Simulation summary

Crystal & Symmetry & Case & Method & Remark & ∫(ρ↑ − ρ↓) dV over the atom's Voronoi cell [electrons] \\
\hline
3C-carborundum & F-43m & Si vacancy paired with Si-site B, 3C polytype, charge -1, spin 1, about Cs symmetry, nucleus: Si with 4 C at 1.84 to 1.90 Å, 1.84 Å from the atom with the most spin & r2SCAN on HSE06 geometries & the ground state is unsure; may be spin-contaminated & 0.005 \\
monoclinic hafnium dioxide & - & Hf-site Nb paired with Hf-site Ca, charge -2, spin 1/2, about C1 symmetry, nucleus: Hf with 7 O at 2.04 to 2.24 Å, 3.59 Å from the atom with the most spin & PBEsol on HSE06 geometries & - & 0.003 \\